a collision-limit estimate on CCSD(T)//PBE0-D3(BJ) predicts that the gas-phase reaction NbCl4 → NbCl3 + Cl (remark: not checked against measurements) has a log10(k∞,max/s⁻¹) at 200 °C of -26.1, a log10(k∞,max/s⁻¹) at 300 °C of -18.5 and a log10(k∞,max/s⁻¹) at 400 °C of -13.2.
ωB97M-V//ωB97X-D3(BJ) predicts that BCl<sub>2</sub>(AsH<sub>3</sub>)⁻(g) → BCl<sub>2</sub>⁻(g) + AsH<sub>3</sub>(g) (remark: not checked against measurements) has an energy change on dissociation at 0 K of 0.22 eV.
RPBE//rev-vdW-DF2 predicts that Al(CH3CH(CH2)CH3) adsorbed on Al-terminated Al3Ti(110) (remark: the same calculation in rev-vdW-DF2 missed its lab check) has a reaction energy of formation from solid aluminum, gaseous CH<sub>4</sub> and gaseous H<sub>2</sub> of 2.81 eV.
HSE06 gives a doubly H-occupied O vacancy in amorphous indium gallium zinc oxide (In:Ga:Zn = 2:3:1) (mean over sites) (remark: a learned potential made the glass; not checked against measurements) a minimum activation barrier for one-step conversion of two M–H bonds to one M–H bond and one O–H bond at charge 0 of 1.43 eV.
r2SCAN + defect scattering theory gives aluminum on the nickel site in orthorhombic Ni<sub>2</sub>Si [Pnma, #62] (the 4c Ni site whose nearest neighbor is Si at 2.29 Å) (remark: not checked against measurements) an orientationally averaged specific residual resistivity (dilute limit) of 15.1 μΩ cm per at.%, a dilute-limit defect resistivity per at.% for current along a of 12.3 μΩ cm per at.%, a Δρ<sub>0</sub>,b/c in the dilute limit of 16.0 μΩ cm per at.% and a Δρ<sub>0</sub>,c per at.% in the dilute limit of 16.9 μΩ cm per at.%.
transition-state theory on rev-vdW-DF2//r2SCAN+rVV10 gives the reaction HfCl4 → HfCl3* + Cl* at a full inhibitor layer of butanethiol (bound by BuSH → C4H9S* + ½ H2; 5.6 per nm²) on clean TiN(100) surface (1.78 nm² cell, gas at 10 Pa) (remark: not checked against measurements; from a constrained structure, not a true saddle; other bonds change too; the inhibitors move aside, over an unknown barrier; the reference layer relaxed to a lower form; the top may be a constrained point on the way into the layer; with estimated vibrations) a log10 of the back-reaction rate constant in s⁻¹ at 250 °C of -1.7.
ωB97M-V//ωB97X-D3(BJ) predicts that the product complex of the gas-phase protolysis Cu(Me-amd) + HCl → CuCl + HMe-amd (singlet; HMe-amd: N,N'-dimethylacetamidine, Me-amd: N,N'-dimethylacetamidinate) (remark: not checked against measurements) has a ΔH(298 K) relative to separated reactants of -269.6 kJ/mol.
r2SCAN+rVV10 gives Ge-substituted wurtzite AlN (cation-site fraction 18.8%) with compensating cation vacancies (cation-site fraction 6.25%) (stress-free, one quasi-random Al36Ge9N48 cell, uniform polarization reversal through the layered hexagonal structure) (remark: this method missed its lab check; real films switch at far lower fields) an intrinsic coercive field from the maximum slope of the switching path, forward of 29.3 MV/cm and an intrinsic coercive field for backward switching, from the steepest slope of the energy path of 28.6 MV/cm.
r2SCAN predicts that a stack of orthorhombic Hf0.5Zr0.5O2 between W(001) electrodes (remark: one small model of the interface) has a Bader electrons gained by the electrode per unit interface area of -1.98 per nm².
optB86b-vdW predicts that a bilayer of H-WSTe (Te-W-S from the bottom) on WSe2 sliding from AbA BaB to AbA CbC stacking (sites lettered from the bottom, anions in capitals, strained to a common lattice) (remark: not checked against measurements; sensitive to the choice of valence shells) has a layer-layer binding energy in the AbA BaB registry of 26.42 meV Å⁻², an energy barrier for sliding out of AbA BaB stacking of 40.54 meV per unit cell, an interlayer slip barrier per unit area from the AbA BaB-stacked structure of 4.248 meV Å⁻², a sliding barrier ΔE from the AbA CbC state of 0.96 meV per unit cell and an ideal interlayer shear strength for sliding from AbA BaB stacking of 790 MPa.
r2SCAN-D4//PBE0-D3(BJ) predicts that the gas-phase reaction AlCl2 → AlCl + Cl (remark: not checked against measurements) has a bond dissociation enthalpy at 298 K of 326.2 kJ/mol.
ωB97M-V//ωB97X-D3(BJ) gives the gas-phase dissociation GeMe2Br2 → GeMeBr2 + CH3 (remark: not checked against measurements) an energy required to break the bond at T = 0 K of 3.29 eV.
PBEsol (partly with r2SCAN force constants) + T-matrix and Boltzmann transport gives hafnium on the germanium site in zinc-blende GeSi (ordered model, neutral, Hf relaxed off the site) (remark: the same calculation in r2SCAN missed its lab check; from a small supercell, whose images affect the defect strongly; the real, disordered material conducts heat much less well) a lattice thermal conductivity (LTC) with 1 × 10^17 defects/cm^3 at room temperature of 107 W/mK, a k<sub>L</sub> (300 K, defect conc. 1e18 cm⁻³) of 95.6 W/mK, a 300 K lattice thermal conductivity at a defect density of 1E19 cm-3 of 65.9 W/mK and a lattice heat conductivity for 1 × 10²⁰ defects per cubic centimetre at room temperature of 29.8 W/mK.
HSE06 at r2SCAN's lattice gives silicon on the hafnium site adjacent to a hydrogen interstitial defect in monoclinic HfZrO<sub>4</sub> [Pc, #7] (polar orthorhombic phase, Hf and Zr in alternate (001) planes, charge -1, C1 symmetry, local vibrational mode: the 2nd highest of 6, a bend or wag of H across its bond to Si) an ω<sub>harm</sub> of 955 1/cm.
r2SCAN+rVV10//rev-vdW-DF2 predicts that SiH<sub>3</sub>SiH<sub>2</sub> on acac-precovered Ru(0001) (2.5 acac/nm²) (1.59 nm² cell, acac: acetylacetonate) (remark: the same calculation in rev-vdW-DF2 missed its lab check on clean surfaces; an adsorbate has partly split; an adsorbed state may be short-lived; the clean surface's cell may differ in width) has an adsorption energy difference from the bare surface (positive if weaker) of 1.17 eV.
r2SCAN molecular dynamics gives one impact of a neutral 25 eV H atom on fluorinated monoclinic HfO<sub>2</sub>(-111) surface with 18.3 F atoms per nm² (incident along the normal, aimed at a point 0.1 Å from the highest Hf atom, on a line that passes 0.54 Å from F 1.8 Å above the top and 0.10 Å from Hf at the top, slab at 0 K, depths below the host's highest atom, negative above it) (remark: one trajectory, not a mean) a total kinetic energy of the slab atoms after 5.9 fs of 0.74 eV, a total kinetic energy of the slab atoms after 6.9 fs of 0.78 eV, a total kinetic energy of the slab atoms after 7.9 fs of 1.08 eV, a total kinetic energy of the slab atoms after 9 fs of 2.26 eV, a total kinetic energy of the slab atoms after 11.9 fs of 2.18 eV and a total kinetic energy of the slab atoms after 13.9 fs of 2.04 eV.